| crystal | symmetry | method | remark | ω_max(Γ) [1/cm] |
|---|---|---|---|---|
| CdMn₂Si | P4/mmm, no. 123 | PBEsol | without LO-TO splitting | 379 |
| AlCuCo | F4̄3m, no. 216 | SevenNet-l3i5 (machine-learned potential) | without LO-TO splitting | 308 |
| YCaAsS | P4/mmm, no. 123 | PBEsol | without LO-TO splitting | 255 |
| InCdScO₄ | R3m, no. 160 | LDA | without LO-TO splitting | 596 |
| SnGeSi₄ | Imm2, no. 44 | SevenNet-l3i5 (machine-learned potential) | without LO-TO splitting | 431 |
| ordered ZnSe₀.₂Te₀.₈ | Imm2, no. 44 | PET-OMat-S (machine-learned potential) | without LO-TO splitting | 200 |
| GeBi₂Se₂Te₂ | R3m, no. 160 | LDA | without LO-TO splitting | 191 |
| NiRuGeSi | P2₁, no. 4 | SevenNet-0 (machine-learned potential) | without LO-TO splitting | 325 |
| Hf₆C₅ | C2/m, no. 12 | PBEsol | without LO-TO splitting | 675 |
| ZrTiSi2 | P21/m | MACE-MPA-0 (machine-learned potential) | without LO-TO splitting | 376 |
| Rb2LiFeF6 | P-3m1 | MACE-MPA-0+D3(BJ) (machine-learned potential) | without LO-TO splitting | 563 |
| GaAl4P5 | I-4 | PBE | without LO-TO splitting | 428 |
| PdIrGe | P4/nmm, no. 129 | SevenNet-l3i5 (machine-learned potential) | without LO-TO splitting | 248 |
| Ba₆SiGeI₄ | Fdd2, no. 43 | PBE | without LO-TO splitting | 212 |
| In4AlP2As3 | C2 | PBEsol | without LO-TO splitting | 406 |
| ordered In₀.₅Ga₀.₅Se | P3̄m1, no. 164 | PET-OMat-S+D3(BJ) (machine-learned potential) | without LO-TO splitting | 259 |
| B₄N₃P | Cm, no. 8 | PBE | without LO-TO splitting | 1044 |
| Ta2W2Mo | Cm | PET-OMat-S (machine-learned potential) | without LO-TO splitting | 213 |
| ScKBr₄ | Cmmm, no. 65 | MACE-MPA-0 (machine-learned potential) | without LO-TO splitting | 259 |
| In6Te2Se3S | Cm | PET-OMAD-S+D3(BJ) (machine-learned potential) | without LO-TO splitting | 284 |
| GaIn₂Se₃ | P1, no. 1 | PBE+D3(BJ) | without LO-TO splitting | 256 |
| ordered Cd₀.₂Zn₀.₈Te | R3m, no. 160 | PBEsol | without LO-TO splitting | 197 |
| IrRhO₄ | Cmmm, no. 65 | PBE | without LO-TO splitting | 718 |
| ordered NiS₀.₅Se₀.₅ | P6̄m2, no. 187 | PET-OMat-S (machine-learned potential) | without LO-TO splitting | 224 |
| Cu₂Co₃ | C2/m, no. 12 | MEAM (force field) | without LO-TO splitting | 260 |
| Zr₃CN₂ | P3̄m1, no. 164 | SevenNet-0 (machine-learned potential) | without LO-TO splitting | 530 |
| NiRu₃ | Cmc2₁, no. 36 | PBE | without LO-TO splitting | 257 |
| AlCoFe₂ | P4/mmm, no. 123 | MACE-MPA-0 (machine-learned potential) | doubtful: it relaxed to a cell whose proportions differ from the given one's by over 8%; without LO-TO splitting | 293 |
| ordered InSe₀.₅S₀.₅ | Pmn2₁, no. 31 | PBE | without LO-TO splitting | 295 |
| TaSiC₂ | P6₃mc, no. 186 | SevenNet-l3i5 (machine-learned potential) | without LO-TO splitting | 752 |
| ordered Sb₂Se₁.₅Te₁.₅ | Pm, no. 6 | MACE-MPA-0+D3(BJ) (machine-learned potential) | without LO-TO splitting | 187 |
| AlGaAu | R3̄m, no. 166 | PET-MAD-S 1.6 (machine-learned potential) | without LO-TO splitting | 261 |